Simulation summary

Crystal	Space group	Theory	Calculated band gap [eV]
Mg2Sc6O	Fm-3m	DFT-HSE06	0.0